DFT results

When AgSbSeS [P4/mmm] is calculated with r²SCAN, the absorption of a small sphere in water (400 to 700 nm) is 23 μm²/μm³ and the absorption of a small sphere in water (700 to 1350 nm) is 4.9 μm²/μm³.
When Mg₅RhPd₆ [Immm] is calculated with r²SCAN, the absorption of a small sphere in water (400 to 700 nm) is 19 μm²/μm³ and the absorption of a small sphere in water (700 to 1350 nm) is 4.0 μm²/μm³.
We ran r²SCAN on Ca₂MgAu₃Ge₄ [P4̄m2] and found that its absorption of a small sphere in water (400 to 700 nm) is 19 μm²/μm³ and its absorption of a small sphere in water (700 to 1350 nm) is 7.2 μm²/μm³.
When Pd₂PtAu₆ [C2/m] is calculated with r²SCAN, the absorption of a small sphere in water (400 to 700 nm) is 21 μm²/μm³ and the absorption of a small sphere in water (700 to 1350 nm) is 4.7 μm²/μm³.
When SrLaSn₆ [P4/mmm] is calculated with r²SCAN, the absorption of a small sphere in water (400 to 700 nm) is 13 μm²/μm³ and the absorption of a small sphere in water (700 to 1350 nm) is 2.2 μm²/μm³.
We ran r²SCAN on Sc₂Pd₂Si₃ [Cmcm] and found that its absorption of a small sphere in water (400 to 700 nm) is 14 μm²/μm³ and its absorption of a small sphere in water (700 to 1350 nm) is 5.1 μm²/μm³.
When Ca₄Bi₂N [I4/mmm] is calculated with r²SCAN+rVV10, the absorption of a small sphere in water (400 to 700 nm) is 2.0 μm²/μm³ and the absorption of a small sphere in water (700 to 1350 nm) is 17 μm²/μm³.
We ran r²SCAN on Pd₃Te₂ [Ibam] and found that its absorption of a small sphere in water (400 to 700 nm) is 23 μm²/μm³ and its absorption of a small sphere in water (700 to 1350 nm) is 5.2 μm²/μm³.
We ran r²SCAN on CaY₄Rh₅ [P4/mmm] and found that its absorption of a small sphere in water (400 to 700 nm) is 26 μm²/μm³ and its absorption of a small sphere in water (700 to 1350 nm) is 6.0 μm²/μm³.
When Mg₂Ni₃Rh [R3̄m] is calculated with r²SCAN, the absorption of a small sphere in water (400 to 700 nm) is 20 μm²/μm³ and the absorption of a small sphere in water (700 to 1350 nm) is 4.2 μm²/μm³.
We ran r²SCAN on RbMo₆Se₇ [R3̄] and found that its absorption of a small sphere in water (400 to 700 nm) is 7.9 μm²/μm³ and its absorption of a small sphere in water (700 to 1350 nm) is 3.0 μm²/μm³.
We ran r²SCAN on ScTiCoRu [F4̄3m] and found that its absorption of a small sphere in water (400 to 700 nm) is 9.1 μm²/μm³ and its absorption of a small sphere in water (700 to 1350 nm) is 4.7 μm²/μm³.
We ran r²SCAN on ordered Ga₀.₃₇₅Al₀.₆₂₅ [Cmmm] and found that its absorption of a small sphere in water (400 to 700 nm) is 1.9 μm²/μm³ and its absorption of a small sphere in water (700 to 1350 nm) is 0.75 μm²/μm³.
When CaSc₂Pd₉ [P4/mmm] is calculated with r²SCAN, the absorption of a small sphere in water (400 to 700 nm) is 12 μm²/μm³ and the absorption of a small sphere in water (700 to 1350 nm) is 6.3 μm²/μm³.
We ran r²SCAN on Mo2Al [P-3m1] and found that its absorption of a small sphere in water (400 to 700 nm) is 8.2 μm²/μm³ and its absorption of a small sphere in water (700 to 1350 nm) is 5.7 μm²/μm³.
When CaLaSn [P4/nmm] is calculated with r²SCAN, the absorption of a small sphere in water (400 to 700 nm) is 16 μm²/μm³ and the absorption of a small sphere in water (700 to 1350 nm) is 4.2 μm²/μm³.